HSE06 run on I6KMnSb (P312) finished: formation energy = -0.9 eV/atom